Calculated properties

crystal  space group  system  theory  remark  bulk modulus [GPa]  experiment
trigonal VMo5N3  P3m1, No. 156  -  PET-OMAD-S (machine-learned potential)  -  305  -
orthorhombic Co6PdRu  Pmm2, No. 25  -  PET-OMat-S (machine-learned potential)  -  185  -
tetragonal Fe2NiZnC  P4/mmm, No. 123  -  PBEsol  -  217  -
hexagonal Hf3Ti3CoSb2  P-62m, No. 189  -  r2SCAN  -  130  -
HgCdSeTe  P-4m2  -  Stillinger-Weber (force field)  -  47  -
orthorhombic CaSn2Te3  Immm, No. 71  -  LDA  -  49  -
Ti2SiSbTe2  P-4m2  -  r2SCAN+D3(BJ)  -  94  -
trigonal Pb2Cd3SnSe6  P3m1, No. 156  -  PET-OMAD-S (machine-learned potential)  -  57  -
orthorhombic ScMnGe  Pnma, No. 62  -  PBEsol  not the ground state  103  -
CsMg2Cd2As3  Pmmm  -  PET-MAD-S 1.6 (machine-learned potential)  -  32  -
orthorhombic In4AlAs3Sb2  Imm2, No. 44  -  r2SCAN  -  54  -
monoclinic Ce3Co2Zn2  C2/m, No. 12  -  PET-OMat-S (machine-learned potential)  -  56  -
rhombohedral MgAl2SiO6  R-3, No. 148  -  PBEsol  -  199  -
cubic Ir7Hg  Fm-3m, No. 225  on the lattice of Ir7In  SG4  -  355  -
rhombohedral HfCoSi  R-3m, No. 166  -  r2SCAN  -  157  -
cubic CaLaGa4  F-43m, No. 216  -  MACE-MPA-0 (machine-learned potential)  -  51  -
cubic nitrogen dioxide  Im-3, No. 204  -  r2SCAN+D3(BJ)  -  14  NO2 (ionic nitrosonium nitrate, orthorhombic, Pna21): bulk modulus 45.2 GPa (298 K, Birch-Murnaghan fit, extrapolated to zero pressure, X-ray diffraction compression)
tetragonal SrLuFe2O5  P4/mmm, No. 123  -  PET-OMat-S (machine-learned potential)  -  120  -
tetragonal Mg4Bi2N  I4/mmm, No. 139  -  PBEsol  -  60  -
trigonal BaCdIrZn6  P3m1, No. 156  -  r2SCAN  -  64  -
rhombohedral NaYIn2I6  R3, No. 146  -  r2SCAN  -  13  -
BaAg2AlS4  I-42m  -  PET-MAD-S 1.6 (machine-learned potential)  -  57  -
trigonal Fe2Pd7  P-31m, No. 162  -  EAM (force field)  -  194  -
tetragonal Hf5AlRh4  P4/mmm, No. 123  -  PET-OMat-S (machine-learned potential)  -  156  -